DFT results

parallel bilayer of boron phosphide midway between Ab Bc and Ab Ca stacking, sites lettered from the bottom, anions in capitals; optB86b-vdW (remark: not checked against measurements); energy relative to Ab Bc stacking 10.70 meV per unit cell; interlayer spacing d (between the facing atomic planes) 3.696 Å